W₂RuB₂ (Pnnm) was studied in r²SCAN, where its reflectivity (450 nm) equals 55 %, its reflectivity (550 nm) equals 60 %, its reflectivity (633 nm) equals 62 % and its reflectivity (650 nm) equals 62 %.
Within r²SCAN, V₈Al₄C₃N (P-3m1) is found to have a reflectivity (450 nm) of 48 %, a reflectivity (550 nm) of 46 %, a reflectivity (633 nm) of 41 % and a reflectivity (650 nm) of 40 %.
Within r²SCAN, Ca₄AuBi (P2₁/m) is found to have a reflectivity (450 nm) of 42 %, a reflectivity (550 nm) of 39 %, a reflectivity (633 nm) of 45 % and a reflectivity (650 nm) of 45 %.
Sc₂In (P6₃/mmc) was studied in r²SCAN, where its reflectivity (450 nm) equals 43 %, its reflectivity (550 nm) equals 47 %, its reflectivity (633 nm) equals 49 % and its reflectivity (650 nm) equals 50 %.
Mg₂Ir₃PtGe₄ (P-4m2) was studied in r²SCAN, where its reflectivity (450 nm) equals 54 %, its reflectivity (550 nm) equals 55 %, its reflectivity (633 nm) equals 52 % and its reflectivity (650 nm) equals 52 %.
La₃P₂Se (P-3m1) was studied in r²SCAN+rVV10, where its reflectivity (450 nm) equals 29 %, its reflectivity (550 nm) equals 28 %, its reflectivity (633 nm) equals 25 % and its reflectivity (650 nm) equals 23 %.
Ta₂MnB₂ (Immm) was studied in r²SCAN, where its reflectivity (450 nm) equals 45 %, its reflectivity (550 nm) equals 52 %, its reflectivity (633 nm) equals 55 % and its reflectivity (650 nm) equals 56 %.
Within r²SCAN, Ni6IrZn5 (Immm) is found to have a reflectivity (450 nm) of 53 %, a reflectivity (550 nm) of 64 %, a reflectivity (633 nm) of 68 % and a reflectivity (650 nm) of 68 %.
Within r²SCAN, BaMg₂In₄Al (R-3m) is found to have a reflectivity (450 nm) of 72 %, a reflectivity (550 nm) of 76 %, a reflectivity (633 nm) of 77 % and a reflectivity (650 nm) of 77 %.
SrRh₆GeSb₃ (P-6m2) was studied in r²SCAN, where its reflectivity (450 nm) equals 53 %, its reflectivity (550 nm) equals 52 %, its reflectivity (633 nm) equals 50 % and its reflectivity (650 nm) equals 51 %.
Ta7Mo5 (Cmmm) was studied in r²SCAN, where its reflectivity (450 nm) equals 55 %, its reflectivity (550 nm) equals 55 %, its reflectivity (633 nm) equals 56 % and its reflectivity (650 nm) equals 57 %.
BaZnBi₂ (P4/nmm) was studied in r²SCAN+rVV10, where its reflectivity (450 nm) equals 52 %, its reflectivity (550 nm) equals 41 %, its reflectivity (633 nm) equals 36 % and its reflectivity (650 nm) equals 35 %.
Sr₂Sb (I4/mmm) was studied in r²SCAN+rVV10, where its reflectivity (450 nm) equals 42 %, its reflectivity (550 nm) equals 31 %, its reflectivity (633 nm) equals 26 % and its reflectivity (650 nm) equals 26 %.
NbCuZnAl (Pmmm) was studied in r²SCAN, where its reflectivity (450 nm) equals 42 %, its reflectivity (550 nm) equals 41 %, its reflectivity (633 nm) equals 39 % and its reflectivity (650 nm) equals 39 %.
Within r²SCAN, Cu6Zn (R-3) is found to have a reflectivity (450 nm) of 63 %, a reflectivity (550 nm) of 73 %, a reflectivity (633 nm) of 84 % and a reflectivity (650 nm) of 87 %.
Mg₂In₃Ga₄ (P-1) was studied in r²SCAN, where its reflectivity (450 nm) equals 82 %, its reflectivity (550 nm) equals 82 %, its reflectivity (633 nm) equals 81 % and its reflectivity (650 nm) equals 81 %.
Within r²SCAN, Ba3Au2In9 (Immm) is found to have a reflectivity (450 nm) of 63 %, a reflectivity (550 nm) of 62 %, a reflectivity (633 nm) of 62 % and a reflectivity (650 nm) of 62 %.
SrNiCuSi (P-3m1) was studied in r²SCAN, where its reflectivity (450 nm) equals 42 %, its reflectivity (550 nm) equals 54 %, its reflectivity (633 nm) equals 58 % and its reflectivity (650 nm) equals 58 %.
Within r²SCAN, Rh₂CuSb (I4/mmm) is found to have a reflectivity (450 nm) of 45 %, a reflectivity (550 nm) of 52 %, a reflectivity (633 nm) of 54 % and a reflectivity (650 nm) of 54 %.
Within r²SCAN, Ag₄Se₂F (Cmcm) is found to have a reflectivity (450 nm) of 26 %, a reflectivity (550 nm) of 21 %, a reflectivity (633 nm) of 22 % and a reflectivity (650 nm) of 26 %.
silver gallium selenide (Pmn2₁) was studied in r²SCAN+rVV10, where its reflectivity (450 nm) equals 25 %, its reflectivity (550 nm) equals 30 %, its reflectivity (633 nm) equals 29 % and its reflectivity (650 nm) equals 29 %.
Within r²SCAN, ordered Hf₀.₅Zr₁.₅BiP (P3m1) is found to have a reflectivity (450 nm) of 45 %, a reflectivity (550 nm) of 47 %, a reflectivity (633 nm) of 48 % and a reflectivity (650 nm) of 48 %.
Within r²SCAN, Pd₈Cu₂Au₃ (P2/m) is found to have a reflectivity (450 nm) of 57 %, a reflectivity (550 nm) of 60 %, a reflectivity (633 nm) of 63 % and a reflectivity (650 nm) of 64 %.
Within r²SCAN, SrPt₃Zn₂ (P6/mmm) is found to have a reflectivity (450 nm) of 62 %, a reflectivity (550 nm) of 58 %, a reflectivity (633 nm) of 54 % and a reflectivity (650 nm) of 54 %.
Pd2InSi (P21/c) was studied in r²SCAN, where its reflectivity (450 nm) equals 52 %, its reflectivity (550 nm) equals 54 %, its reflectivity (633 nm) equals 58 % and its reflectivity (650 nm) equals 59 %.
Within r²SCAN, BaAu₂Al (Pnma) is found to have a reflectivity (450 nm) of 50 %, a reflectivity (550 nm) of 58 %, a reflectivity (633 nm) of 57 % and a reflectivity (650 nm) of 59 %.
Within r²SCAN, Mg₄TiTa₃N₈ (R-3m) is found to have a reflectivity (450 nm) of 27 %, a reflectivity (550 nm) of 13 %, a reflectivity (633 nm) of 10 % and a reflectivity (650 nm) of 21 %.
Within r²SCAN, Au3Al2 (Pnma) is found to have a reflectivity (450 nm) of 67 %, a reflectivity (550 nm) of 66 %, a reflectivity (633 nm) of 70 % and a reflectivity (650 nm) of 70 %.
Within r²SCAN, Sc₄RuCu₃ (P4/mmm) is found to have a reflectivity (450 nm) of 37 %, a reflectivity (550 nm) of 45 %, a reflectivity (633 nm) of 45 % and a reflectivity (650 nm) of 46 %.
PmTbIn2Te4 (P2/m) was studied in r²SCAN+rVV10, where its reflectivity (450 nm) equals 50 %, its reflectivity (550 nm) equals 40 %, its reflectivity (633 nm) equals 37 % and its reflectivity (650 nm) equals 36 %.
Within r²SCAN, FeCo₃ (Imma) is found to have a reflectivity (450 nm) of 52 %, a reflectivity (550 nm) of 52 %, a reflectivity (633 nm) of 50 % and a reflectivity (650 nm) of 51 %.
Within r²SCAN, SrNi₂Rh (R3m) is found to have a reflectivity (450 nm) of 52 %, a reflectivity (550 nm) of 55 %, a reflectivity (633 nm) of 57 % and a reflectivity (650 nm) of 58 %.